* Zr₄HfMgN₆ in Cmmm, No. 65, (010) facet: r2SCAN meta-GGA surface energy per unit area 1.57 J/m^2